Computed values

* bare Ru(0001) surface, (cyclopentadienyl)tris(dimethylamido)hafnium adsorbed on a full inhibitor layer of trimethoxy(propyl)silane (bound by Si(nPr)(OMe)3 → SiC6H15O3* + ½ H2; 1.9 per nm²), less one molecule per cell,, surface cell area 1.57 nm²: r²SCAN+rVV10 shortest distance from the molecule's C to the surface's Ru 2.17 Å, height of the precursor's Hf above the undisturbed layer's top heavy atom -1.0 Å, net Bader charge of the adsorbed molecule -0.41 e